DFT results

Task: estimate the DD-PBE0 result for Sr3TaN3 (Cmcm).
Answer: calculated min. direct gap 1.885 eV

Q: What does SOGGA give for MgCa2AsN (P4/mmm)?
A: The modulus of rigidity (Hill average) is 60.60 GPa, the VRH-averaged elastic modulus E is 142.4 GPa, the elastic stiffness c11 is 160.0 GPa, the elastic stiffness c12 is 16.64 GPa, the elastic stiffness c13 is 35.40 GPa and the elastic stiffness c33 is 163.4 GPa.